TiNiSi-type MnCoSi, +3% (001) biaxial strain by AM05+SOC -> net magnetic moment 1.14 μB per atom